First-principles data

At the HSE06 level, interstitial carbon (Cᵢ) in monoclinic O₂Zr (charge +1, spin 1/2, about C1 symmetry, nucleus: O with 3 Zr at 2.02 to 2.13 Å, 2.56 Å from the atom with the most spin) (remark: this charge is never the stable one) shows a ¹⁷O hyperfine coupling (Axx + Ayy + Azz)/3 of -7.34 MHz, a uniaxial hyperfine constant b of the oxygen-17 nucleus (A∥ = a + 2b) of -2.28 MHz, an atomic spin population (Voronoi partitioning) of 0.014 electrons, a net s-electron spin within the atom's projector augmented-wave sphere of 0.001 electrons and an atomic p spin population ρp (PAW sphere) of 0.010 electrons.